ScHfZrN3 (space group Imm2), spin-orbit: if heavy
functional: the Boltzmann equation for a metal (r2SCAN, scaled by Ziman's formula, with PBEsol's spin-orbit correction)
phonon-limited resistivity at 77 K by Ziman's formula: 0.98 μΩ cm

HfBeSi (space group P63/mmc), spin-orbit: if heavy
functional: the Boltzmann equation for a metal (r2SCAN, scaled by Ziman's formula, with PBEsol's spin-orbit correction)
phonon-limited resistivity at 77 K by Ziman's formula: 2.47 μΩ cm

tetragonal Al<sub>3</sub>AuSr (space group I4mm), spin-orbit: if heavy
functional: the Boltzmann equation for a metal (r2SCAN, scaled by Ziman's formula, with PBEsol's spin-orbit correction)
phonon-limited resistivity at 77 K by Ziman's formula: 1.96 μΩ cm

PdPtCd2 (space group P4/mmm), spin-orbit: if heavy
functional: the Boltzmann equation for a metal (r2SCAN, scaled by Ziman's formula, with PBEsol's spin-orbit correction)
phonon-limited resistivity at 77 K by Ziman's formula: 0.79 μΩ cm